Calculated properties

compound; case; theory; closest S-Ir approach [Å]; q_Bader(S solute) [e]; segregation-induced normal expansion of the grain boundary, relative to the undecorated boundary [Å]
S solutes at the symmetric Σ11 (113)[1-10] tilt boundary in fcc Ir; on Ir sites, solute coverage 1.17 atoms/nm²; DFT-r2SCAN; 2.31; -0.24; 0.00